First-principles data

Q: What does r2SCAN+U give for CaMnTeO6 [P312, trigonal]?
A: The average Bader charge of Ca is 1.69 e, the average Bader charge of Mn is 2.02 e, the average Bader charge of Te is 3.43 e and the average Bader charge of O is -1.19 e.